First-principles data

With r2SCAN+SOC, we obtain for HfZrCSb in P-3m1 (remark: doubtful: it includes the strain energy of another functional's geometry) a ΔHf of -0.90 eV per atom.
With DFT-LDA, we obtain for the (11-20) surface of δ-Al3Ni2 in P-3m1 (8.0 Å film) a work function of 4.91 eV.
With TM, we obtain for a Rh-on-Cu substitution (Rh_Cu) in stannite SnHgCu2Se4 (1 in every 8 substituted) (remark: doubtful: the moment doesn't fit the electron count, so bands are partly filled on this k-mesh) a total magnetization of the cell of 0.957 μB and a highest spin magnetic moment among all atomic sites of 0.470 μB.
With HISS, we obtain for a trigonal Cd2RbCsP2(11-20) slab in No. 164 (t_film = 4.4 Å) an ionisation energy of 2.61 eV.